{"compound": "monoclinic AlScO3", "space_group": "P2_1/m, #11", "method": "r2SCAN", "static dielectric constant ε0": 10}
{"compound": "LiScNiPb", "space_group": "F-43m", "method": "PBEsol", "remark": "doubtful", "static dielectric constant ε0": 32}
{"compound": "tetragonal PbAgSeF", "space_group": "P4/nmm, #129", "system": "-1.5% biaxial strain in the (001) plane", "method": "N12", "static dielectric constant ε0": 67}
{"compound": "RbPdO6Br", "space_group": "P312", "method": "LDA", "static dielectric constant ε0": 8}
{"compound": "CsZnAs", "space_group": "C2/m", "method": "r2SCAN", "static dielectric constant ε0": 11}
{"compound": "rhombohedral NbNaO3", "space_group": "R3m, #160", "method": "r2SCAN", "static dielectric constant ε0": 57, "lab value": "NbNaO3 (perovskite, Pbcm): static permittivity = 350"}
{"compound": "monoclinic TaNO", "space_group": "C2/m, #12", "system": "-2.4% biaxial strain in the (001) plane, other dimensions held", "method": "PBEsol", "static dielectric constant ε0": 30}
{"compound": "ScCa2BiO6", "space_group": "R3", "method": "PBEsol", "static dielectric constant ε0": 17}
{"compound": "cubic SnIrTiLi", "space_group": "F-43m, #216", "method": "r2SCAN+D3(BJ)-ATM", "static dielectric constant ε0": 30}
{"compound": "KHfO3", "space_group": "C2/m", "method": "PBEsol", "static dielectric constant ε0": 12}
{"compound": "Rb3TaTe2Po2", "space_group": "Fmm2", "method": "PBEsol", "remark": "doubtful", "static dielectric constant ε0": 9}
{"compound": "AgCd2InSe2S2", "space_group": "Fmm2", "system": "on the lattice of NaCd2InSe2S2", "method": "r2SCAN", "remark": "doubtful", "static dielectric constant ε0": 11}